{"compound": "monoclinic HfO2", "system": "Y_{Hf}-C_{O} complex, charge +3, on the O site with 3 Hf at 2.04 to 2.14 Å", "method": "DFT-r2SCAN", "remark": "such values missed their lab check", "initial-state O 1s core-level binding energy shift relative to the pristine crystal for an atom 1.5 Å from the defect center [eV]": 3.18, "initial-state O 1s core-level binding energy shift relative to the pristine crystal for an atom 2.2 Å from the defect center [eV]": 0.65, "initial-state O 1s core-level binding energy shift relative to the pristine crystal for an atom 2.3 Å from the defect center [eV]": 0.49, "initial-state O 1s core-level binding energy shift relative to the pristine crystal for an atom 2.5 Å from the defect center [eV]": 3.23, "initial-state O 1s core-level binding energy shift relative to the pristine crystal for an atom 3.0 Å from the defect center [eV]": 0.46, "initial-state O 1s core-level binding energy shift relative to the pristine crystal for an atom 3.1 Å from the defect center [eV]": 0.56}
{"compound": "monoclinic ZrO2", "space_group": "P21/c", "system": "Hf on Zr's site next to a vacancy of O, charge +2, on the O site with 3 Zr at 2.05 to 2.16 Å", "method": "DFT-r2SCAN", "remark": "such values missed their lab check", "initial-state O 1s core-level binding energy shift relative to the pristine crystal for an atom 3.2 Å from the defect center (higher value of 2 inequivalent site types at that distance) [eV]": 0.70, "initial-state O 1s core-level binding energy shift relative to the pristine crystal for an atom 3.4 Å from the defect center [eV]": 0.43, "initial-state O 1s BE shift vs. pristine bulk (one atom at 3.5 Å from the defect center, lower-valued of 2 distinct environments there) [eV]": 0.32, "initial-state O 1s core-level binding energy shift relative to the pristine crystal for an atom 3.5 Å from the defect center (higher value of 2 inequivalent site types at that distance) [eV]": 0.62, "initial-state O 1s core-level binding energy shift relative to the pristine crystal for an atom 3.6 Å from the defect center [eV]": 0.44, "initial-state O 1s core-level binding energy shift relative to the pristine crystal for an atom 3.7 Å from the defect center [eV]": 0.34}